{"formula": "Sn at the coincidence interface of Mo(110) with Ti-terminated TiN(111)", "case": "one solute atom per 0.98 nm², matched at 14:13 surface cells, rotated by 0.8°, TiN strained by 0.2% and -2.7%", "xc": "RPBE", "remark": "the same calculation in r2SCAN missed its lab check; an idealized interface, with no sites tried inside the TiN", "Rice-Wang change in the work of separation per solute atom (negative if embrittling) (solute on the TiN fracture surface) [eV]": -1.08}
{"formula": "Al at the Σ13 symmetric tilt grain boundary of fcc Cu with boundary plane (320) and tilt axis [001]", "case": "0.69 nm² per solute atom", "xc": "RPBE", "remark": "only its sign in r2SCAN was checked against measurements", "Rice-Wang change in the work of separation per solute atom (negative if embrittling) (solute left where the cleavage finds it) [eV]": 0.24}
{"formula": "Al (fcc) sigma-7 (321)[-111] symmetric tilt grain boundary with Cu solute", "case": "1.19 nm² per solute atom", "xc": "r²SCAN", "remark": "only its sign was checked against measurements", "Rice-Wang change in the work of separation per solute atom (negative if embrittling) (solute at its most stable site on either fracture surface) [eV]": 0.30, "change in the work of separation per area (solute at its most stable site on either fracture surface) [J/m²]": 0.04}
{"formula": "Ti at the metal/ceramic-type coincidence boundary joining Rh(111) to the Si-terminated (111) face of 3C-SiC", "case": "area per solute 0.75 nm², supercell with 4:3 surface cells, rotation angle 30°, in-plane strains in SiC of 0.7% and 0.7%", "xc": "r²SCAN", "remark": "this method missed its lab check; an idealized interface, with no sites tried inside the SiC; the conductor would break within itself first", "Rice-Wang change in the work of separation per solute atom (negative if embrittling) (solute on the Rh fracture surface) [eV]": -0.31, "change in the work of separation per area (solute on the Rh fracture surface) [J/m²]": -0.07}
{"formula": "Cl-for-Al substitution at the (112)[1-10] symmetric tilt grain boundary in the θ phase CuAl2", "case": "0.83 nm² per solute atom", "xc": "RPBE", "remark": "not checked against measurements; the fracture surfaces are metastable", "Rice-Wang change in the work of separation per solute atom (negative if embrittling) (solute left where the cleavage finds it) [eV]": -2.16}
{"formula": "interstitial C at the Σ11 (113)[1-10] symmetric tilt grain boundary in fluorite NiSi2", "case": "one solute atom per 0.72 nm²", "xc": "GGA-PBEsol", "remark": "not checked against measurements", "Rice-Wang change in the work of separation per solute atom (negative if embrittling) (solute at its most stable site on either fracture surface) [eV]": 0.06}
{"formula": "B at the Rh(111)/β-Si3N4(0001) coincidence interface", "case": "area per solute 1.56 nm², supercell with 25:3 surface cells, rotation angle 30°, in-plane strains in Si3N4 of 2% and 2%", "xc": "GGA-PBEsol", "remark": "the same calculation in r2SCAN missed its lab check; an idealized interface, with no sites tried inside the Si3N4", "Rice-Wang change in the work of separation per solute atom (negative if embrittling) (solute on the Rh fracture surface) [eV]": 0.54}
{"formula": "Sb substituting for Si at the coincidence interface of Si-terminated CoSi2(111) with Si-terminated 3C-SiC(111)", "case": "one solute atom per 1.10 nm², matched at 9:13 surface cells, rotated by 13.9°, SiC strained by 1.5% and 1.5%", "xc": "GGA-PBEsol", "remark": "the same calculation in r2SCAN missed its lab check; an idealized interface, with no sites tried inside the SiC; includes a transfer of charge that parted faces wouldn't have", "Rice-Wang change in the work of separation per solute atom (negative if embrittling) (solute on the SiC fracture surface) [eV]": -1.84}
{"formula": "chlorine at the coincidence-lattice interface between Mo(110) and the Si-terminated (111) face of cubic 3C-SiC", "case": "area per solute 0.84 nm², supercell with 6:5 surface cells, rotation angle 19.5°, in-plane strains in SiC of 2.3% and 0.2%", "xc": "r²SCAN", "remark": "this method missed its lab check; an idealized interface, with no sites tried inside the SiC", "Rice-Wang change in the work of separation per solute atom (negative if embrittling) (solute on the Mo fracture surface) [eV]": -3.91, "change in the work of separation per area (solute on the Mo fracture surface) [J/m²]": -0.74}
{"formula": "tetragonal MoSi2(110)/TiN(111) CSL heterointerface (Ti-terminated TiN) with interstitial F", "case": "area per solute 0.71 nm², supercell with 4:9 surface cells, rotation angle 0.1°, in-plane strains in TiN of 0.9% and 0.6%", "xc": "GGA-PBEsol", "remark": "the same calculation in r2SCAN missed its lab check; an idealized interface, with no sites tried inside the TiN; the conductor would break within itself first", "Rice-Wang change in the work of separation per solute atom (negative if embrittling) (solute on the MoSi2 fracture surface) [eV]": -2.16}
{"formula": "silicon at the coincidence-lattice interface of ruthenium (0001) with the titanium-terminated (111) face of TiN", "case": "area per solute 1.01 nm², supercell with 16:13 surface cells, rotation angle 13.9°, in-plane strains in TiN of 0.3% and 0.3%", "xc": "RPBE", "remark": "the same calculation in r2SCAN missed its lab check; an idealized interface, with no sites tried inside the TiN; the conductor would break within itself first", "Rice-Wang change in the work of separation per solute atom (negative if embrittling) (solute on the Ru fracture surface) [eV]": -0.47}
{"formula": "NiSi (MnP-type), (110) twin boundary, C on Si site", "case": "0.68 nm² per solute atom", "xc": "RPBE", "remark": "not checked against measurements; the fracture surfaces are metastable", "Rice-Wang change in the work of separation per solute atom (negative if embrittling) (solute left where the cleavage finds it) [eV]": -0.53}
{"formula": "oxygen atom occupying an interstitial hole at the Σ3 (111)[1-10] symmetric tilt CSL boundary in CsCl-structure RhAl", "case": "0.61 nm² per solute atom", "xc": "GGA-PBEsol", "remark": "not checked against measurements; the fracture surfaces are metastable", "Rice-Wang change in the work of separation per solute atom (negative if embrittling) (solute left where the cleavage finds it) [eV]": -1.71}
{"formula": "Cl at the Rh(111)/α-quartz SiO2(0001) coincidence interface with O-terminated SiO2", "case": "area per solute 0.81 nm², supercell with 13:4 surface cells, rotation angle 13.9°, in-plane strains in SiO2 of -1.5% and -1.5%", "xc": "r²SCAN", "remark": "this method missed its lab check; an idealized interface, with no sites tried inside the SiO2; a lower, rearranged form isn't counted; the host has moments that may be an artifact; the fracture surfaces are metastable; the bare oxygen-rich face may have a lower form", "Rice-Wang change in the work of separation per solute atom (negative if embrittling) (solute on the Rh fracture surface) [eV]": -3.39, "change in the work of separation per area (solute on the Rh fracture surface) [J/m²]": -0.67}
{"formula": "silver at the coincidence-lattice interface of copper (111) with the nitrogen-terminated (111) face of TiN", "case": "area per solute 0.66 nm², supercell with 4:3 surface cells, rotation angle 30°, in-plane strains in TiN of -2.4% and -2.4%", "xc": "GGA-PBEsol", "remark": "the same calculation in r2SCAN missed its lab check; an idealized interface, with no sites tried inside the TiN", "Rice-Wang change in the work of separation per solute atom (negative if embrittling) (solute on the TiN fracture surface) [eV]": -0.10}
{"formula": "S substituting for Si at the coincidence interface of Pnma NiSi(010) with Ta-terminated WC-type TaN(0001)", "case": "area per solute 1.42 nm², supercell with 5:19 surface cells, rotation angle 7.4°, in-plane strains in TaN of 3.5% and -3%", "xc": "GGA-PBEsol", "remark": "the same calculation in r2SCAN missed its lab check; an idealized interface, with no sites tried inside the TaN; the fracture surfaces are metastable; the conductor would break within itself first", "Rice-Wang change in the work of separation per solute atom (negative if embrittling) (solute on the TaN fracture surface) [eV]": -2.33}
{"formula": "sulfur at the coincidence-lattice interface of iridium (111) with the titanium-terminated (111) face of TiN", "case": "area per solute 1.02 nm², supercell with 16:13 surface cells, rotation angle 13.9°, in-plane strains in TiN of 0.8% and 0.8%", "xc": "r²SCAN", "remark": "this method missed its lab check; an idealized interface, with no sites tried inside the TiN; the conductor would break within itself first", "Rice-Wang change in the work of separation per solute atom (negative if embrittling) (solute on the TiN fracture surface) [eV]": -5.29, "change in the work of separation per area (solute on the TiN fracture surface) [J/m²]": -0.83}
{"formula": "Si atom at the [1-100]-axis symmetric tilt grain boundary on the (11-24) plane of hcp Ru", "case": "0.65 nm² per solute atom", "xc": "RPBE", "remark": "only its sign in r2SCAN was checked against measurements", "Rice-Wang change in the work of separation per solute atom (negative if embrittling) (solute left where the cleavage finds it) [eV]": -0.66}
{"formula": "interfacial S in the Cu(111)/two-layer graphene coincidence supercell", "case": "0.66 nm² per solute atom, 12:13 coincidence of surface unit cells, 16.1° in-plane rotation, strain in graphene of -1.5% and -1.5%", "xc": "r²SCAN+rVV10", "remark": "the same calculation in r2SCAN missed its lab check; an idealized interface, with no sites tried inside the graphene", "Rice-Wang change in the work of separation per solute atom (negative if embrittling) (solute on the Cu fracture surface) [eV]": -0.66, "change in the work of separation per area (solute on the Cu fracture surface) [J/m²]": -0.16}
{"formula": "Zn substituting for Ni at the Σ5 (310)[001] symmetric tilt grain boundary in NiAl with the CsCl structure", "case": "0.78 nm² per solute atom", "xc": "RPBE", "remark": "not checked against measurements", "Rice-Wang change in the work of separation per solute atom (negative if embrittling) (solute at its most stable site on either fracture surface) [eV]": -1.02}
{"formula": "Cl replacing Ru at the Σ7 (321) symmetric tilt boundary about [-111] in CsCl-type RuAl", "case": "1.00 nm² per solute atom", "xc": "RPBE", "remark": "not checked against measurements", "Rice-Wang change in the work of separation per solute atom (negative if embrittling) (solute left where the cleavage finds it) [eV]": -2.94}
{"formula": "Si at the Σ17 (530)[001] symmetric tilt boundary in bcc Mo", "case": "0.87 nm² per solute atom", "xc": "GGA-PBEsol", "remark": "only its sign in r2SCAN was checked against measurements", "Rice-Wang change in the work of separation per solute atom (negative if embrittling) (solute left where the cleavage finds it) [eV]": -0.90}
{"formula": "P substituting for Ti at the coincidence interface of C54 TiSi2(001) with Ti-terminated TiN(111)", "case": "area per solute 1.38 nm², commensurate at 7:19 surface cells, twist angle of 4.2°, in-plane strains of -3.1% and -3.6% in TiN, lattice axes labelled a < b < c", "xc": "r²SCAN", "remark": "this method missed its lab check; an idealized interface, with no sites tried inside the TiN; the host has moments that may be an artifact; the interface was relaxed in a higher electronic state; the conductor would break within itself first", "Rice-Wang change in the work of separation per solute atom (negative if embrittling) (solute on the TiSi2 fracture surface) [eV]": -1.18, "change in the work of separation per area (solute on the TiSi2 fracture surface) [J/m²]": -0.14}
{"formula": "Rh (fcc) sigma-9 (221)[1-10] symmetric tilt boundary containing B", "case": "0.87 nm² per solute atom", "xc": "GGA-PBEsol", "remark": "only its sign in r2SCAN was checked against measurements", "Rice-Wang change in the work of separation per solute atom (negative if embrittling) (solute at its most stable site on either fracture surface) [eV]": 0.58}
{"formula": "atom of aluminum in place of silicon at the coincidence boundary between Si-terminated (111) CoSi2 and Ta-terminated (0001) TaN of the WC structure type", "case": "area per solute 0.86 nm², supercell with 7:12 surface cells, rotation angle 10.9°, in-plane strains in TaN of -2.2% and -2.2%", "xc": "RPBE", "remark": "the same calculation in r2SCAN missed its lab check; an idealized interface, with no sites tried inside the TaN; the conductor would break within itself first", "Rice-Wang change in the work of separation per solute atom (negative if embrittling) (solute on the CoSi2 fracture surface) [eV]": 0.29}
{"formula": "S replacing Si at the coincidence-lattice interface between Ru(0001) and Si-terminated CoSi2(111)", "case": "Γ = 1/0.86 atoms/nm², 7:13 interface supercell, twisted by 5.2°, Ru lattice strained 2% and 2%", "xc": "RPBE", "remark": "the same calculation in r2SCAN missed its lab check; an idealized interface, with no sites tried inside the Ru; the conductor would break within itself first", "Rice-Wang change in the work of separation per solute atom (negative if embrittling) (solute on the Ru fracture surface) [eV]": -2.00}
{"formula": "B on the Si site at the coincidence interface between B20 CoSi(001) and Ti-terminated TiN(111)", "case": "area per solute 1.15 nm², supercell with 6:15 surface cells, rotation angle 0°, in-plane strains in TiN of 1.5% and -2.4%", "xc": "r²SCAN", "remark": "this method missed its lab check; an idealized interface, with no sites tried inside the TiN; the host has moments that may be an artifact; the interface was relaxed in a higher electronic state; the conductor would break within itself first", "Rice-Wang change in the work of separation per solute atom (negative if embrittling) (solute on the TiN fracture surface) [eV]": 2.55, "change in the work of separation per area (solute on the TiN fracture surface) [J/m²]": 0.35}
{"formula": "Σ3 (111)[1-10] symmetric tilt CSL boundary in CsCl-type IrAl with Al substituted by Cu", "case": "0.62 nm² per solute atom", "xc": "RPBE", "remark": "not checked against measurements; the fracture surfaces are metastable", "Rice-Wang change in the work of separation per solute atom (negative if embrittling) (solute left where the cleavage finds it) [eV]": 0.15}
{"formula": "Ni at the coincidence interface between Ru(0001) and β-Si3N4(0001)", "case": "area per solute 1.58 nm², supercell with 25:3 surface cells, rotation angle 30°, in-plane strains in Si3N4 of 2.6% and 2.6%", "xc": "GGA-PBEsol", "remark": "the same calculation in r2SCAN missed its lab check; an idealized interface, with no sites tried inside the Si3N4", "Rice-Wang change in the work of separation per solute atom (negative if embrittling) (solute on the Ru fracture surface) [eV]": 0.46}
{"formula": "Al occupying W sites at the (211) twin boundary of C11b WSi2", "case": "0.85 nm² per solute atom", "xc": "r²SCAN", "remark": "not checked against measurements", "Rice-Wang change in the work of separation per solute atom (negative if embrittling) (solute at its most stable site on either fracture surface) [eV]": -2.02, "change in the work of separation per area (solute at its most stable site on either fracture surface) [J/m²]": -0.38, "free-surface segregation energy from a substitutional site in bulk WSi2 (negative if bound) (solute at its most stable site on either fracture surface) [eV]": -3.57}
{"formula": "S substituting for Co at the coincidence interface of CoAl(110) with Si-terminated 3C-SiC(111)", "case": "area per solute 0.90 nm², supercell with 8:11 surface cells, rotation angle 12.4°, in-plane strains in SiC of 3.1% and -3.3%", "xc": "RPBE", "remark": "the same calculation in r2SCAN missed its lab check; an idealized interface, with no sites tried inside the SiC; the host has moments that may be an artifact; the interface was relaxed in a higher electronic state", "Rice-Wang change in the work of separation per solute atom (negative if embrittling) (solute on the CoAl fracture surface) [eV]": -1.47}
{"formula": "P substituting for Mo at the coincidence interface of tetragonal MoSi2(110) with Ta-terminated WC-type TaN(0001)", "case": "one solute atom per 0.71 nm², matched at 4:9 surface cells, rotated by 0.1°, TaN strained by 2.8% and 2.5%", "xc": "GGA-PBEsol", "remark": "the same calculation in r2SCAN missed its lab check; an idealized interface, with no sites tried inside the TaN; the conductor would break within itself first", "Rice-Wang change in the work of separation per solute atom (negative if embrittling) (solute on the TaN fracture surface) [eV]": -2.83}